Computed values

1. EtNH2 adsorbed on bare Ir(111), associative (non-dissociative) adsorption at 0.98 nm⁻²: vdW-DF2 length of the shortest adsorbate-to-surface N-Ir bond 2.24 angstrom